DFT results

At the B2GP-PLYP-D3(BJ)//ωB97X-D3(BJ) level, gaseous BH2I (name: iodoborane) (remark: not checked against measurements) shows a vertical electron affinity (VEA) of 0.25 eV, an adiabatic EA of 0.47 eV and a VDE of the anion of 0.98 eV. At the transition-state theory on r2SCAN+rVV10 level, MoCl5 adsorbed on a full inhibitor layer of bis(dimethylamino)dimethylsilane (bound by SiMe2(NMe2)2 + H* → SiC4H12N* + C2H7N; 0.7 per nm²) on SiOCH model surface of methylated a-SiO2 (2.8 Si-CH3/nm², 1.4 OH/nm²) (1.45 nm² cell, gas at 10 Pa) (remark: not checked against measurements; one patch of a glass that a learned potential made; the adsorbed precursor is ionized, so this holds only at about one per cell; the slab may have a lower form; with estimated vibrations) shows a base-10 logarithm of the equilibrium fractional coverage of the intact adsorbate at 400 °C, without reactions of -7.0. According to B2GP-PLYP-D3(BJ)//ωB97X-D3(BJ), gaseous SnMe2(NH2) (name: amidodimethyltin) (remark: not checked against measurements) has a VIE of 7.00 eV, an IE_ad of 6.16 eV, a vertical electron affinity (VEA) of 0.96 eV, an adiabatic EA of 1.63 eV and a VDE of the anion of 2.20 eV. According to ωB97M-V//ωB97X-D3(BJ), gaseous MoCl2(OEt)⁺ (cation of: dichloro(ethoxo)molybdenum) has a multiplicity of the most stable spin state of 3. According to r2SCAN+rVV10, a shorted capacitor of wurtzite Al0.67Sc0.33N (0001) between Ti-ended TiN(111) electrodes (8 cation planes thick, ordered alloy with zigzag chains of the rarer cation, rock-salt TiN strained to fit the film, single domain, with 1/3 N added for each outermost cation at its top interface, polarized away from the top interface) (remark: not checked against measurements) has an average out-of-plane polar cation–anion displacement in the bulk of 0.50 Å. According to r²SCAN, an O atom (bonded to 2 In and 1 Zn at 1.90 to 2.07 Å) in low-density a-InGaZnO4 (ρ = 5.24 g/cm³) (defect-free, quenched sample 7) (remark: such values missed their lab check; a learned potential made the glass) has a C_Q(¹⁷O) of 3.98 MHz and an asymmetry parameter of the nuclear quadrupole interaction of 0.15. At the ωB97X-D3(BJ) level, gaseous Hf(SiCl2I)I3 shows a permanent dipole moment of 1.17 D. At the transition-state theory on optB88-vdW//r2SCAN+rVV10 level, HfCl4 adsorbed on a-Al2O3 with an OH site density of 7.2 sites/nm² (1.11 nm² cell, gas at 10 Pa) (remark: not checked against measurements; includes a surface proton's move; one patch of a glass that a learned potential made; the slab has a lower form) shows a base-10 logarithm of the equilibrium fractional coverage of the intact adsorbate at 250 °C, without reactions of 0.0. At the ωB97X-D3(BJ) level, gaseous SiHCl⁻ (doublet, anion of: chlorosilylene) shows a distance between Si and H of 1.541 Å, a distance between Si and Cl of 2.240 Å and a Cl–Si–H interatomic angle of 93 deg. At the r²SCAN level, an In atom (bonded to 6 O; to 5 O without the defect; 3.66 Å from the defect) at interstitial H (charge +1; as a hydroxyl; nearest metals In at 2.6 Å, In at 2.6 Å, In at 2.7 Å, In at 3.1 Å and In at 3.3 Å) in amorphous phase of In-Ga-Zn-O with 3:1:2 cation stoichiometry (remark: not checked against measurements; a learned potential made the glass; without the cell's charged background, about 0.2 eV higher per unit of positive charge; with the core hole its sign may differ) shows an initial-state ΔBE(In 1s) vs. the In mean in the defect-free film of -0.28 eV and an In 1s binding energy shift in the initial-state approximation, relative to the same atom without the defect of 0.05 eV. At the r2SCAN with semicore states level, a Ga atom (bonded to 4 O at 1.82 to 1.89 Å) in amorphous phase of In-Ga-Zn-O with 5:1:6 cation stoichiometry (defect-free, quenched sample 1) (remark: such values missed their lab check; a learned potential made the glass) shows a gallium-71 quadrupolar coupling C_Q of -21.9 MHz. At the a collision-limit estimate on PBE0-D3(BJ) level, the gas-phase reaction Hf(NMe2)(OH)3 → Hf(NMe2)(OH)2 + OH (remark: not checked against measurements) shows an upper limit of log10 k∞ (k∞ in s⁻¹) at 200 °C of -40.5, an upper limit of log10 k∞ (k∞ in s⁻¹) at 300 °C of -30.5 and an upper limit of log10 k∞ (k∞ in s⁻¹) at 400 °C of -23.5. According to HSE, Y4PtGa12 [Im-3m] (r2SCAN structure) has a resistivity–mean free path product, constant-λ approximation of 27.7 ×10⁻¹⁶ Ω m². At the PBEsol ΔSCF on r2SCAN+rVV10 geometries level, a surface O atom (bonded to H and Si, and to Mo of the adsorbate; 0.1 Å below the adsorbate-free surface's top heavy atom) beside intact adsorbed MoO2Cl2 on Si0.5Ge0.5(100) slab with one Si-bound OH and one Ge-bound H per dimer, alternating between the two sides of the row (coverage 0.82 per nm²) (remark: its lab check passed, but had no case like this; one random arrangement of the alloy; at best metastable, as a reacted form is lower) shows an O 1s core-electron binding energy (CEBE) from the adsorbate-free substrate's vacuum level on a scale anchored to one measured line of 537.19 eV. At the PBEsol on r2SCAN geometries level, an Pd atom occupying an Ti site in amorphous Ti42C17N41 (mean over sites) (remark: not checked against measurements; a learned potential made the glass; some hops differ from the host atom's; sites were chosen for an easy hop of the host's atom) shows a vacancy binding energy, Eb, with a neighbouring Ti vacancy (positive if attractive) of -0.07 eV. At the RPBE level, Cl substituting for Ru at the RuAl(110)/Ti-terminated TiN(111) coincidence interface (one solute atom per 1.64 nm², matched at 13:21 surface cells, rotated by 11.3°, TiN strained by 1.7% and -1.2%) (remark: the same calculation in r2SCAN missed its lab check; an idealized interface, with no sites tried inside the TiN; the conductor would break within itself first) shows a solute-induced change in the work of separation per solute atom in the Rice-Wang model, solute on the TiN side after fracture (negative = embrittling) of -4.46 eV. According to DFT-LDA, tetragonal (P42/nmc) HfO2 with Y on 12.5% of the cation sites and compensating vacancies on 3.12% of the O sites, with the dopants clustered on neighbouring sites (stress-free, Hf28Y4O62 cell) (remark: the same calculation in r2SCAN+rVV10 missed its lab check; the cell is held, and may deform if free; linear only in small fields; functionals disagree widely) has a direction-averaged clamped-strain static permittivity of 65.1, an ε_min^S (static, smallest principal value) of 21.0, an intermediate principal static dielectric constant (strain-clamped) of 42.5 and a highest principal static k value at fixed strain of 131.8. According to r2SCAN+rVV10, V_O near the Si4O5N2/Si(001) interface (0.3 Å into the amorphous Si4O5N2 from interface 1, total charge 0, reaction: Si-Si + H2O → Si-OH + H-Si) (remark: one path at one site in one model; an end point may not be fully relaxed; more than one step, with one saddle converged; not checked against measurements) has a ΔETS vs. neutral site + H2O(g) of 1.29 eV. According to HSE06 on r2SCAN geometries, an O atom (bonded to 2 Ga and 1 Zn at 1.86 to 1.98 Å) (the higher in coupling of 2 such) in amorphous phase of In-Ga-Zn-O with 1:3:2 cation stoichiometry (defect-free, quenched sample 4) (remark: such values missed their lab check; a learned potential made the glass) has a C_Q(¹⁷O) of 6.50 MHz. At the harmonic transition-state theory on rev-vdW-DF2 level, the dissociation of adsorbed CH3CHCH into adsorbed CH2CHCH and H on the Al/Ni-terminated NiAl(110) surface (remark: this method missed its lab check on barriers) shows a base-10 logarithm of the forward reaction rate constant in s⁻¹ at 200 °C of 0.2, a base-10 logarithm of the forward reaction rate constant in s⁻¹ at 300 °C of 2.3, a base-10 logarithm of the forward reaction rate constant in s⁻¹ at 400 °C of 3.9 and a log₁₀(k_−1/s⁻¹), reverse step, per site with θ = 1 for each reacting adsorbate, T = 300 °C of 4.2. According to r2SCAN+rVV10//rev-vdW-DF2, NH3* → NH2* + H* on Mo(110) already carrying 8.9 × 10¹⁴ Cl adatoms/cm² (1.12 nm² cell) (remark: not checked against measurements; the layer rearranges into a higher form than its reference, and a lower one may exist) has a ΔE of reaction with adsorbates at infinite separation of -0.02 eV. At the rev-vdW-DF2 level, Pt(MeCp)(CH3)3 adsorbed on Pt(111) (remark: this method missed its lab check) shows an adsorption energy (negative values indicate binding) of -1.46 eV and an energy of formation from Pt(s), CH4(g) and H2(g) of 8.32 eV. According to rev-vdW-DF2, substitutional Ag on the Pt site in freestanding 1T-PtS2 monolayer (remark: such values missed their lab check) has a (+/0) thermodynamic transition level above the valence band edge of 0.12 eV, a (+/0) thermodynamic transition level below the conduction band edge of 1.64 eV, an ε(+1/0) − E_vac of -6.44 eV, a (0/-) thermodynamic transition level above the valence band edge of 1.32 eV, a (0/-) thermodynamic transition level below the conduction band edge of 0.44 eV and an ε(0/-1) − E_vac of -5.24 eV. At the optB88-vdW//rev-vdW-DF2 level, star-C4 adsorbed on Si-terminated tetragonal MoSi2(112) (star-C4: three bare carbon atoms around a fourth) (remark: the same calculation in rev-vdW-DF2 missed its lab check; the surface itself rearranges) shows a reaction energy of formation from gaseous CH4 and gaseous H2 of 7.64 eV.